compound & symmetry & system & method & result \\
\hline
MnWO4 & P2/c & (010) surface, on: cation & r²SCAN+U & adsorption energy of atomic oxygen on a metal or metalloid cation 3.33 eV \\
Rh$_3$Ge$_4$ & Pnma, #62 & - & DFT (r2SCAN) & V/N 15.7 Å³/atom \\